Computed values

Q: What does PBEsol give for Ni2AsSb in P-6m2?
A: The average DOS within approximately ±0.2 eV of the Fermi level is 0.570 states/eV per atom and the average electron speed at the Fermi level is 5.575 10⁵ m/s.

Q: What does PBE+D3(BJ) give for Ca<sub>2</sub>CuO<sub>2</sub>Cl<sub>2</sub> in I4/mmm (+3.6% shear, axes [110] and [001])?
A: The average DOS within approximately ±0.2 eV of the Fermi level is 0.126 states/eV per atom, the strain energy per atom is 1.745 meV/atom and the shear component of the stress tensor is 0.976 GPa.

Q: What does PBE give for LiTi3O4 in Cmmm?
A: The average DOS within approximately ±0.2 eV of the Fermi level is 0.459 states/eV per atom.

Q: What does PBE give for TaRu<sub>2</sub>Ag in Fm-3m (5 GPa)?
A: The average DOS within approximately ±0.2 eV of the Fermi level is 1.343 states/eV per atom and the average electron speed at the Fermi level is 2.921 10⁵ m/s.

Q: What does PBE give for Ni<sub>2</sub>CoPd in P4/mmm?
A: The average DOS within approximately ±0.2 eV of the Fermi level is 1.135 states/eV per atom, the average electron speed at the Fermi level is 2.993 10⁵ m/s, the spin polarization ratio near the Fermi energy is -66.85 % and the largest local magnetic moment (spin contribution) is 1.806 μ_B.

Q: What does PBEsol give for NbO<sub>2</sub> in P4<sub>2</sub>/mnm (keeping the VO<sub>2</sub> lattice)?
A: The average DOS within approximately ±0.2 eV of the Fermi level is 0.498 states/eV per atom.

Q: What does PBE give for CsCl-type MgSc (uniaxial strain ε = -0.8% along [110])?
A: The average DOS within approximately ±0.2 eV of the Fermi level is 1.238 states/eV per atom, the average electron speed at the Fermi level is 3.163 10⁵ m/s, the strain energy per atom is 0.317 meV/atom and the uniaxial stress (tension positive) is -0.544 GPa.

Q: What does LDA (VWN) give for TiSi in Cmmm (uniaxial strain ε = -0.8% along [001])?
A: The average DOS within approximately ±0.2 eV of the Fermi level is 0.573 states/eV per atom.

Task: estimate the WC result for YZrS<sub>2</sub> in R-3m (12 GPa).
Answer: average DOS within approximately ±0.2 eV of the Fermi level 0.429 states/eV per atom and average electron speed at the Fermi level 7.936 10⁵ m/s

Task: estimate the MS2 result for a sheet of NbSnSe2Te2 (+1.2% biaxial strain in its plane).
Answer: average DOS within approximately ±0.2 eV of the Fermi level 0.420 states/eV per atom

Q: What does LDA give for cubic BaPbO<sub>3</sub> in Pm-3m (remark: doubtful)?
A: The average DOS within approximately ±0.2 eV of the Fermi level is 0.138 states/eV per atom.

Task: estimate the LDA result for cubic KCuF<sub>3</sub>.
Answer: average DOS within approximately ±0.2 eV of the Fermi level 0.336 states/eV per atom

Q: What does LAK give for ZrTaSi<sub>2</sub> in P2<sub>1</sub>/m?
A: The average DOS within approximately ±0.2 eV of the Fermi level is 0.394 states/eV per atom.

Q: What does PBEsol give for TiAl3 in I4/mmm (on the lattice of CuAl3)?
A: The average DOS within approximately ±0.2 eV of the Fermi level is 0.652 states/eV per atom, the average electron speed at the Fermi level is 3.347 10⁵ m/s, the free-carrier plasma energy averaged over all directions is 3.942 eV, the ab-plane unscreened plasma frequency is 3.816 eV, the c-axis Drude plasma frequency is 4.182 eV and the ⟨ρλ⟩ (orientational average) is 12.77 10⁻¹⁶ Ω m².

Task: estimate the RPBE result for VNbC<sub>2</sub> in P4/mmm.
Answer: average DOS within approximately ±0.2 eV of the Fermi level 0.536 states/eV per atom, average electron speed at the Fermi level 4.909 10⁵ m/s, VRH shear modulus G 198.2 GPa, Young's modulus (Voigt–Reuss–Hill average) 482.5 GPa, C11 542.5 GPa and C12 196.5 GPa

Task: estimate the WC result for YAg<sub>2</sub> in P6/mmm.
Answer: average DOS within approximately ±0.2 eV of the Fermi level 0.705 states/eV per atom and average electron speed at the Fermi level 5.036 10⁵ m/s

Q: What does PBE give for TaNb<sub>2</sub>N<sub>3</sub> in Immm (4 GPa)?
A: The average DOS within approximately ±0.2 eV of the Fermi level is 0.453 states/eV per atom.

Task: estimate the PBEsol result for a 2D sheet of MoReTe<sub>4</sub> (uniaxial Δa/a<sub>0</sub> = +1.6%, with a the shortest lattice vector).
Answer: average DOS within approximately ±0.2 eV of the Fermi level 0.371 states/eV per atom, strain energy per atom 2.282 meV/atom and 2D uniaxial stress σ (positive in tension) 1.379 N/m

Q: What does vdW-DF2 give for GaAl2BSb4 in P3m1?
A: The average DOS within approximately ±0.2 eV of the Fermi level is 0.037 states/eV per atom.

Q: What does RPBE give for K2TaCl6 in Fm-3m?
A: The average DOS within approximately ±0.2 eV of the Fermi level is 0.817 states/eV per atom.

Task: estimate the LDA result for RbCuMnN<sub>2</sub> in P-4m2.
Answer: average DOS within approximately ±0.2 eV of the Fermi level 0.567 states/eV per atom, spin polarization ratio near the Fermi energy 34.14 % and largest local magnetic moment (spin contribution) 2.650 μ_B

Q: What does PBEsol give for FeCo4Ni3 in P3m1 (+1.8% shear strain between [11-20] and [1-100])?
A: The average DOS within approximately ±0.2 eV of the Fermi level is 1.128 states/eV per atom, the spin polarization ratio near the Fermi energy is -61.52 %, the largest local magnetic moment (spin contribution) is 2.148 μ_B, the strain energy per atom is 0.949 meV/atom and the shear component of the stress tensor is 1.601 GPa.

Task: estimate the PBE result for RePtNiGa in F-43m (on the lattice of MnPtNiGa).
Answer: average DOS within approximately ±0.2 eV of the Fermi level 1.144 states/eV per atom, average electron speed at the Fermi level 2.565 10⁵ m/s and largest local magnetic moment (spin contribution) 0.000 μ_B

Q: What does PBEsol give for Hf<sub>3</sub>C<sub>2</sub> in P6<sub>3</sub>/mmc (1.5 GPa)?
A: The average DOS within approximately ±0.2 eV of the Fermi level is 0.262 states/eV per atom.